First-principles data

crystal, space group, system, theory, "mean distance from B to 3 Ge neighbours (for the defect's B, 64-site cell, one k-point) [Å]", net spin moment [μB]
diamond-cubic Ge, Fd-3m, "B on Ge's site next to Bi on Ge's site, at the measured lattice, charge 0, C3v symmetry", r2SCAN, 2.134, 0